Calculated properties

## lanthanum iron germanide LaFeGe3 (I4mm)
r²SCAN results
calculated band gap: 0.00 eV

## ordered Hg0.5Cd0.5 (P4/mmm)
linear response in PBEsol results
electron-phonon coupling λ: 0.96

## sodium platinum arsenide Na2PtAs2 (P4/mbm)
r²SCAN results
density: 6.54 g/cm³
cohesive energy: 3.31 eV/atom
states at Fermi level: 0.232 per eV per atom

## Hf2Se3S3 (Pm)
r2SCAN+D4, averaged at 300 K results
mean hole mass: 1.47 mₑ